Task: estimate the DFT-r2SCAN result for P on Sn's site in Zn2SnO4 in P4122.
Answer: net atomic charge of P from Bader analysis, defect charge state +1 3.64 e

Q: What does DFT-r2SCAN give for interstitial P in MgZn3Se4 in P-43m (an ordered alloy) (remark: the guest may have taken a host atom's site)?
A: The net atomic charge of P from Bader analysis, defect charge state +3 is 0.40 e.

Task: estimate the r²SCAN+rVV10 result for a neutral P atom on C's site in clean diamond(001)-2×1 (1.01 nm² cell) (remark: a carrier lies partly on the slab's underside; a structure isn't fully relaxed; its electronic state is in doubt; the reference's carrier lies at the surface, so it depends on that one's depth).
Answer: net Bader charge on the P atom in the second atomic layer 2.98 e